First-principles data

clean Cu(100) single-crystal surface, ordered monolayer of the carboxylic acid C19H38O2 (R-COOH → RCOO* + ½ H2, R = octadecyl), 2-molecule cell, 5.26 molecules/nm² by r²SCAN+rVV10 on rev-vdW-DF2 geometries (remark: not checked against measurements) => monolayer formation energy per molecule from the uncoated substrate and the vapor (negative values favorable) -2.72 eV, φ (uncoated substrate) 4.66 eV